First-principles data

[LDA on r2SCAN+rVV10 geometries] wurtzite-phase Al0.67Sc0.33N(0001) layer between two platinum (111) contacts held at the same potential, 8 cation planes thick, ordered alloy with zigzag chains of the rarer cation, fcc Pt strained to fit the film, abrupt single-domain model, polarized from bottom to top, with one N vacancy in the outermost layer at the top interface, one per 55 Å², neutral cell (remark: not checked against measurements): uncorrected E_form per vacancy with μ set by N2 at 0 K = 2.04 eV
[r2SCAN+rVV10] ferroelectric Pca2_1 ZrO2(111) film sandwiched between Ru(0001) electrodes under short-circuit conditions, 6 cation planes thick, hcp Ru strained to fit the film, abrupt single-domain model, polarization counted from cubic fluorite, polarized from bottom to top, with one O vacancy just above cation plane 1 from the bottom (by its place in the cubic fluorite), on a site that is threefold in the bulk, one per 46 Å², neutral cell (remark: not checked against measurements; the vacancy moved to another sort of site, and these values are for that one): uncorrected E_form per vacancy with μ set by O2 at 0 K = 3.78 eV, defect-induced Bader electron gain of the bottom electrode's own atoms = 0.86, ΔNe (Bader, defect to top electrode's own atoms) = 0.02
[RPBE on r2SCAN+rVV10 geometries] ferroelectric Pca2_1 Hf0.5Zr0.5O2(001) film sandwiched between Ru(0001) electrodes under short-circuit conditions, 8 cation planes thick, ordered alloy, hcp Ru strained to fit the film, abrupt single-domain model, polarization counted from cubic fluorite, polarized from bottom to top, with one O vacancy in the outermost layer at the top interface, one per 79 Å², neutral cell (remark: not checked against measurements; the electrode is strained by up to 5.9%): uncorrected E_form per vacancy with μ set by O2 at 0 K = 3.47 eV
[r2SCAN+rVV10] wurtzite-phase Al0.67Sc0.33N(0001) layer between two molybdenum (110) contacts held at the same potential, 8 cation planes thick, ordered alloy with zigzag chains of the rarer cation, bcc Mo strained to fit the film, abrupt single-domain model, polarized from bottom to top, with one N vacancy in the layer of cation plane 5 from the bottom, one per 83 Å², neutral cell (remark: not checked against measurements): uncorrected E_form per vacancy with μ set by N2 at 0 K = 4.77 eV, defect-induced Bader electron gain of the bottom electrode's own atoms = 0.20, ΔNe (Bader, defect to top electrode's own atoms) = 0.05